First-principles data

Within r2SCAN on HSE06 geometries, a substitutional Na impurity at the Al site in aluminum nitride (charge +1, spin 3/2, about C3v symmetry, nucleus: Al with 4 N at 1.87 to 1.91 Å, 1.91 Å from the atom with the most spin, mean of 3 alike) (remark: the isotropic part lacks core polarization) is found to have an isotropic hyperfine parameter a for ²⁷Al of -7.81 MHz and a ²⁷Al dipolar hyperfine coupling b (A∥ = a_iso + 2b) of 0.32 MHz.
Ge on Al's site next to Y on Al's site in alpha-Al2O3 (space group R-3c) (charge 0, spin 1/2, about C3 symmetry, nucleus: Al with 6 O at 1.84 to 1.99 Å, 3.49 Å from the atom with the most spin, mean of 3 alike) was studied in PBEsol on HSE06 geometries (remark: this charge is never the stable one; the isotropic part lacks core polarization), where its isotropic hyperfine parameter a for ²⁷Al equals 6.34 MHz and its ²⁷Al dipolar hyperfine coupling b (A∥ = a_iso + 2b) equals 0.75 MHz.
Al on Hf's site next to interstitial H in HfO2 (space group Pca21) (charge -1, spin 1/2, about C1 symmetry, nucleus: Al with 6 O at 1.87 to 2.04 Å, part of the defect, 3.9 Å from the atom with the most spin) was studied in PBEsol on HSE06 geometries (remark: this charge is never the stable one; the electron may be partly the host's own; the isotropic part lacks core polarization), where its isotropic hyperfine parameter a for ²⁷Al equals 0.24 MHz and its ²⁷Al dipolar hyperfine coupling b (A∥ = a_iso + 2b) equals 0.32 MHz.